## Rb$_{4}$Br$_{3}$F (space group #221)
PET-OMAD-S (machine-learned potential) results
polycrystalline shear modulus in the Voigt-Reuss-Hill approximation: 8.30 GPa
VRH-averaged elastic modulus E: 21.08 GPa
highest phonon frequency at q = 0 for the cell used in the calculation: 109.8 cm-1
VRH Poisson's ratio: 0.270
v$_{L}$ (polycrystal): 2.793 km/s
polycrystalline transverse sound velocity: 1.569 km/s

## SrZnSbF (space group #129)
PET-OMAD-S (machine-learned potential) results
polycrystalline shear modulus in the Voigt-Reuss-Hill approximation: 18.80 GPa
VRH-averaged elastic modulus E: 49.90 GPa
second-order elastic constant C$_{11}$: 97.52 GPa
second-order elastic constant C$_{12}$: 27.57 GPa
second-order elastic constant C$_{13}$: 38.96 GPa
second-order elastic constant C$_{33}$: 48.56 GPa

## fluorite-type BaCl$_{2}$
DFT (PBEsol) results
polycrystalline shear modulus in the Voigt-Reuss-Hill approximation: 13.13 GPa
VRH-averaged elastic modulus E: 34.87 GPa
second-order elastic constant C$_{11}$: 56.67 GPa
second-order elastic constant C$_{12}$: 22.21 GPa
second-order elastic constant C$_{44}$: 10.94 GPa
highest phonon frequency at q = 0 for the cell used in the calculation: 190.3 cm-1

## rock-salt NaI
DFT (PBEsol) results
polycrystalline shear modulus in the Voigt-Reuss-Hill approximation: 9.38 GPa
VRH-averaged elastic modulus E: 23.90 GPa
second-order elastic constant C$_{11}$: 37.37 GPa
second-order elastic constant C$_{12}$: 7.69 GPa
second-order elastic constant C$_{44}$: 6.84 GPa
experiment: shear modulus 8.5 GPa (polycrystal, 298 K), Young's modulus 22 GPa, C11 30.25 GPa (NaCl structure, single crystal, 298 K, adiabatic, ultrasonic), C12 9.12 GPa (single crystal, 300 K), C44 7.37 GPa (single crystal, 293 K, ultrasonic)

## TiAgNiAl (space group #99)
MACE-MPA-0 (machine-learned potential) results
polycrystalline shear modulus in the Voigt-Reuss-Hill approximation: 49.38 GPa
VRH-averaged elastic modulus E: 130.6 GPa
second-order elastic constant C$_{11}$: 156.2 GPa
second-order elastic constant C$_{12}$: 94.35 GPa
second-order elastic constant C$_{13}$: 106.6 GPa
second-order elastic constant C$_{33}$: 188.5 GPa

## B2 CsCl, P = 6 GPa
PET-OMAD-S (machine-learned potential) results
polycrystalline shear modulus in the Voigt-Reuss-Hill approximation: 22.96 GPa
VRH-averaged elastic modulus E: 59.15 GPa
second-order elastic constant C$_{11}$: 68.33 GPa
second-order elastic constant C$_{12}$: 35.64 GPa
second-order elastic constant C$_{44}$: 28.83 GPa
VRH Poisson's ratio: 0.288
experiment: CsCl (CsCl type, Pm-3m) at ambient pressure: C12 8.82 GPa (single crystal, 298 K), C44 8 GPa (298 K); CsCl (Pm-3m) at ambient pressure: shear modulus 10 GPa; CsCl (cesium chloride, Pm-3m) at ambient pressure: C11 36.4 GPa; CsCl (cubic, Pm-3m) at ambient pressure: Young's modulus 25 GPa (polycrystal, 293 K), Poisson's ratio 0.27 (293 K, polycrystal average from single-crystal data)

## AuCu3-type LuPd$_{3}$
PET-OMAD-S (machine-learned potential) results
polycrystalline shear modulus in the Voigt-Reuss-Hill approximation: 72.45 GPa
VRH-averaged elastic modulus E: 187.8 GPa
second-order elastic constant C$_{11}$: 209.9 GPa
second-order elastic constant C$_{12}$: 124.8 GPa
second-order elastic constant C$_{44}$: 103.4 GPa
VRH Poisson's ratio: 0.296

## ScInN$_{2}$ (space group #166)
vdW-DF2 results
polycrystalline shear modulus in the Voigt-Reuss-Hill approximation: 79.28 GPa
VRH-averaged elastic modulus E: 201.2 GPa
second-order elastic constant C$_{11}$: 301.5 GPa
second-order elastic constant C$_{12}$: 80.12 GPa
second-order elastic constant C$_{13}$: 62.27 GPa

## O3-NaCoO$_{2}$
DFT (PBEsol) results
polycrystalline shear modulus in the Voigt-Reuss-Hill approximation: 93.25 GPa
VRH-averaged elastic modulus E: 232.3 GPa
second-order elastic constant C$_{11}$: 334.7 GPa
second-order elastic constant C$_{12}$: 94.36 GPa
second-order elastic constant C$_{13}$: 77.91 GPa
second-order elastic constant C$_{33}$: 227.8 GPa

## MgBNi$_{3}$ (space group #221)
PET-OMAD-S (machine-learned potential) results
polycrystalline shear modulus in the Voigt-Reuss-Hill approximation: 61.93 GPa
VRH-averaged elastic modulus E: 164.1 GPa
second-order elastic constant C$_{11}$: 331.6 GPa
second-order elastic constant C$_{12}$: 68.23 GPa
second-order elastic constant C$_{44}$: 35.36 GPa
VRH Poisson's ratio: 0.325

## ZnSiN$_{2}$ (space group #166), +2% (11$\bar{2}$0) biaxial strain
DFT (PBEsol) results
polycrystalline shear modulus in the Voigt-Reuss-Hill approximation: 99.12 GPa
VRH-averaged elastic modulus E: 258.1 GPa
E$_{strain}$: 10.84 meV atom⁻¹
average in-plane normal stress (+ tensile, − compressive): 10.73 GPa
VRH Poisson's ratio: 0.302

## Al$_{2}$GaN$_{3}$ (space group #139)
DFT (PBEsol) results
polycrystalline shear modulus in the Voigt-Reuss-Hill approximation: 199.2 GPa
VRH-averaged elastic modulus E: 473.9 GPa
second-order elastic constant C$_{11}$: 574.6 GPa
second-order elastic constant C$_{12}$: 21.18 GPa
second-order elastic constant C$_{13}$: 170.5 GPa